Computed values

CdSn5Se6 in C2/m, #12, neutral V_Se defect (site 1 of 2), 36-atom cell, μ_i = μ_i(pure element) | r2SCAN | formation energy 1.65 eV
MgRhCuSn(110) in F-43m, #216, 4.4 Å thick | vdW-DF-cx (remark: doubtful: it includes the strain energy of another functional's geometry) | surface energy 1.26 J/m2
Ba2ZnNAs in P21/m | HSE06 | shortest distance between two atoms 1.927 Å
AuGaSe2 in P42/m, #84 | r2SCAN | volume 30.8 Å³/atom
AuAg4(101) in I4/mmm, #139, 8.5 Å thick | MS-B86bl | work function 4.10 eV
Cs2IrOCl5(001) in Cmcm, #63, 4.3 Å thick | PBEsol | largest spin moment on one atom 0.727 μB
L10 VIr, Pb_Ir defect, 1 of 16 replaced | HSEsol | density of states within about 0.4 eV of the Fermi level 0.554 states/eV per atom
CaPdGa11 in P-1, #2, neutral V_Ga defect (12-fold site), 26-atom cell, μ_i = μ_i(pure element) | rev-vdW-DF2 (remark: doubtful: it includes the strain energy of another functional's geometry) | formation energy -0.22 eV
CaMg11Pd in P-1, #2, neutral V_Mg defect (next to 2 Ca, 9 Mg and 1 Pd), 26-atom cell, μ_i = μ_i(pure element) | r2SCAN | formation energy 0.94 eV
SnGeSi4 in P3m1, #156 | PBEsol | formation energy 0.09 eV/atom
FrRbSb3 in Fmmm, neutral Fr vacancy, 30-atom cell | r2SCAN | mean outward shift of the defect site's first shell of neighbours -0.051 Å | largest shift of a host atom 0.269 Å
YTiNbIr2(100) in I-4m2, #119, 6.5 Å thick | rev-vdW-DF2 | work function 4.24 eV